Calculations on substitutional Mo on one S site with an adjacent S vacancy on the opposite side of free-standing monolayer 2H-MoS2 with r²SCAN+rVV10 (remark: not checked against measurements) yield a formation energy in the neutral charge state (chemical potentials from bcc Mo and α-S) of 8.29 eV, an E_f (q = 0, Mo-rich) of 5.52 eV and an E_f (q = 0, S-rich) of 11.07 eV.